[Ru(C₂H₃N)(H₂O)₅]3+ in water, octahedral, doublet, ligand bound by 1 N; ligand, in any protonation state: acetonitrile by ωB97M-V/SMD//B3LYP-D4 with no outer waters -> WBI between Ru and the ligand's donor N 0.47, minimum ruthenium–water Wiberg bond index 0.31, Ru–H₂O Wiberg bond order (highest value) 0.42